First-principles data

Within DFT-r2SCAN, Li2BiIrO6 (R3) is found to have a modulus of the Ir atomic spin moment with SO coupling of 0.76 μ_B, a modulus of the O atomic spin moment with SO coupling of 0.11 μ_B and a total spin moment (SOC included) of 1.81 μB per formula unit. HfNiRhGa (F-43m) was studied in DFT-r2SCAN, where its modulus of the Ni atomic spin moment with SO coupling equals 0.39 μ_B. Within DFT-r2SCAN, TaMnB2 (Pnma) is found to have a modulus of the Mn atomic spin moment with SO coupling of 1.60 μ_B. Within DFT-r2SCAN, Ce3Pt3In2Sn (Amm2) is found to have a modulus of the Ce atomic spin moment with SO coupling of 0.85 μ_B. Within DFT-r2SCAN, Ni2Pt3Cu4 (C2/m) is found to have a modulus of the Ni atomic spin moment with SO coupling of 0.83 μ_B, a modulus of the Pt atomic spin moment with SO coupling of 0.13 μ_B and a total spin moment (SOC included) of 1.91 μB per formula unit. CoCuSb2 (P-3m1) was studied in DFT-r2SCAN, where its modulus of the Co atomic spin moment with SO coupling equals 0.24 μ_B and its total spin moment (SOC included) equals 0.25 μB per formula unit. Within DFT-r2SCAN, LiCe3Pa3S8 (R-3m) is found to have a modulus of the Ce atomic spin moment with SO coupling of 0.97 μ_B, a modulus of the Pa atomic spin moment with SO coupling of 0.81 μ_B and a total spin moment (SOC included) of 0.15 μB per formula unit. TlAgPu2Br8 (P2/m) was studied in r2SCAN+rVV10, where its modulus of the Pu atomic spin moment with SO coupling equals 4.62 μ_B. KTl2TcI8 (P2/m) was studied in r2SCAN+rVV10, where its modulus of the Tc atomic spin moment with SO coupling equals 2.01 μ_B. GdAgTe2 (P-42_1m) was studied in r2SCAN+rVV10, where its modulus of the Gd atomic spin moment with SO coupling equals 6.99 μ_B. HfFe4Ge6 (I-42m) was studied in DFT-r2SCAN, where its modulus of the Fe atomic spin moment with SO coupling equals 0.94 μ_B. Within DFT-r2SCAN, EuIrGe2 (Cmcm) is found to have a modulus of the Eu atomic spin moment with SO coupling of 6.69 μ_B.